First-principles data

Q: What does DFT-r2SCAN give for Cu_Ir (next to 4 Ir and 8 Ta) in Ta3WIr4 in Pmmm, No. 47 (1 in 16)?
A: The electronic DOS in a window of about ±0.4 eV centered on the Fermi energy is 0.586 states/eV per atom.

Q: What does DFT-HSE06 give for a neutral C interstitial in Fe4NiGa2 in R-3m (28-atom cell)?
A: The electronic DOS in a window of about ±0.4 eV centered on the Fermi energy is 0.317 states/eV per atom, the spin polarization near the Fermi level is -24.87 % and the maximum local spin moment is 3.033 μB.

Q: What does DFT-r2SCAN give for S_C (site 2 of 2) in Hf8C3N2 in C2/m, No. 12 (1 in 6)?
A: The electronic DOS in a window of about ±0.4 eV centered on the Fermi energy is 0.426 states/eV per atom.

Q: What does HISS give for a neutral Ta-on-W antisite (14-fold site) in Ta2W3Mo2 in C2/m (28-atom cell)?
A: The electronic DOS in a window of about ±0.4 eV centered on the Fermi energy is 0.435 states/eV per atom.

Q: What does HSE06+D3(BJ) give for Pt3S2Se2Te2 in P3m1, No. 156?
A: The electronic DOS in a window of about ±0.4 eV centered on the Fermi energy is 0.253 states/eV per atom.

Task: estimate the DFT-r2SCAN result for a neutral As interstitial in Ga4N2PAs in Cm (32-atom cell).
Answer: electronic DOS in a window of about ±0.4 eV centered on the Fermi energy 0.155 states/eV per atom

Task: estimate the HISS result for a neutral H interstitial in CaMgIn in I4/mmm (30-atom cell).
Answer: electronic DOS in a window of about ±0.4 eV centered on the Fermi energy 0.491 states/eV per atom

Q: What does rMS-RPBEl give for NbW2Mo5 in I4/mmm, No. 139?
A: The electronic DOS in a window of about ±0.4 eV centered on the Fermi energy is 0.488 states/eV per atom.

Task: estimate the DFT-r2SCAN result for Y8SbAs3Te4 in R-3m, No. 166.
Answer: electronic DOS in a window of about ±0.4 eV centered on the Fermi energy 0.363 states/eV per atom

Q: What does DFT-HSE06 give for Pd substituting for Pt in PtIn6 in P4/mmm (1 in 4)?
A: The electronic DOS in a window of about ±0.4 eV centered on the Fermi energy is 0.422 states/eV per atom.

Task: estimate the PBEsol+SOC result for Fe substituting for Pt (site 3 of 5) in Rh3Pt12Cu in P4/mmm (8.33% Fe).
Answer: electronic DOS in a window of about ±0.4 eV centered on the Fermi energy 1.216 states/eV per atom, cell spin magnetic moment 4.177 μB, maximum local spin moment 3.067 μB and largest absolute orbital contribution to an atom's magnetic moment 0.059 μB

Q: What does DFT-PBEsol give for Mo_Zr (15-fold site) in MgZr3N in Cmcm, No. 63 (1 in 18)?
A: The electronic DOS in a window of about ±0.4 eV centered on the Fermi energy is 0.658 states/eV per atom.